Simulation summary

crystal; space group; system; functional; remark; result
KYSiSe3S; P21, monoclinic; -; GW (G0W0 from r2SCAN); -; calculated bandgap 4.0 eV
Mg2RhGa; P63/mmc, hexagonal; neutral antisite Ga on the Rh sublattice (GaRh), periodic cell with 32 atoms; PBEsol; -; electronic DOS in a window of about ±0.4 eV centered on the Fermi energy 0.427 states/eV per atom
Fr2Se; -; (110)-oriented film, roughly 15 Å in thickness, outermost Fr sites occupied by Cs; HSE12; -; calculated smallest direct gap 2.410 eV
VCuGa2; P4/mmm, tetragonal; -; r2SCAN; -; "a 3.842 angstrom; length of lattice vector c 3.614 angstrom"
Zr4IrPt; P4/mcc, tetragonal; -; r2SCAN+SOC; -; electronic DOS in a window of about ±0.4 eV centered on the Fermi energy 1.109 states/eV per atom
Ge7SSe2Te4; Cm, monoclinic; -; HSE06; -; "calculated width of the largest electronic gap close to E_F 0.616 eV; calculated HOMO-LUMO energy gap ΔE_HL 0.616 eV"
Y2Sc2Ag7Hg; P1; -; PET-OMat-S (machine-learned potential); -; ΔE_f -0.3 eV atom⁻¹
Pt2Cu(001) slab; I4/mmm, tetragonal; 11.2 Å thick layer; HSE12; -; work function 5.9 eV
Pt3S2Se2Te2; P3m1, trigonal; neutral S vacancy defect (VS) (site 1 of 2), vs. pure elements, 36 atoms/cell; HSE06+D3(BJ); doubtful: it includes the strain energy of another functional's geometry; E_form 2.1 eV
ZrSHBr; R3m, rhombohedral; -; r2SCAN+D3(BJ); -; electron effective mass 0.92 mₑ
MgZrTiO5; Cm, monoclinic; neutral O vacancy defect (VO) (site 5 of 10), vs. pure elements, 48 atoms/cell; PBEsol; -; E_form 5.5 eV
Ti2VMo2; -; (0001)-oriented film, ≈14-Å-thick layer with the outermost Ti substituted by Sc, indices in the ordered crystal's lattice basis; PBEsol; -; work function 2.9 eV
Pb2Sn2SeTe3; R-3m, rhombohedral; -; r2SCAN; -; lowest q = 0 optical phonon frequency ν_opt (minus sign if imaginary) -41.55 cm⁻¹
Sr2PtZn(010) slab; P21/m, monoclinic; 4.4 Å thick layer; r2SCAN; -; work function 2.6 eV
ScInN2(11-20) slab; P3m1, trigonal; 8.9 Å thick layer; HISS; -; VBM depth below vacuum 5.4 eV
MoP2; Cmc21; (100) surface, 7.8 Å film; MS-PBEl; doubtful: it includes the strain energy of another functional's geometry; E_surf 2.4 J/m²
Zr6PdSe2(10-10) slab; P-62m, hexagonal; 12.9 Å thick layer; r2SCAN; -; work function 3.6 eV
K3ZrNb2O9; P-3m1; Sb substituting for Nb, 1 in 6; PBEsol; -; electronic DOS in a window of about ±0.4 eV centered on the Fermi energy 0.390 states/eV per atom
Ir12Co2Ni; I4/m, tetragonal; -; r2SCAN; -; volume per atom 14 A^3/atom
Zr3Pt2AuAl3(10-10) slab; P-62m, hexagonal; 11.8 Å thick layer; LDA; doubtful: it includes the strain energy of another functional's geometry; E_surf 2.4 J/m²
vanadium; Pm-3n, cubic; -; PBEsol; -; electronic DOS in a window of about ±0.4 eV centered on the Fermi energy 1.401 states/eV per atom
PuIn; P4/mmm; (110) surface, 6.6 Å film; HSE06; -; net magnetization 2.9 μ_B/atom
ScRh4; C2/m; La substituting for Sc, 1 in 6; HSE06; -; electronic DOS in a window of about ±0.4 eV centered on the Fermi energy 0.685 states/eV per atom
CsPSSe2(110) slab; Immm, orthorhombic; 11.4 Å thick layer; r2SCAN+SOC; doubtful: it includes the strain energy of another functional's geometry; E_surf 0.1 J/m²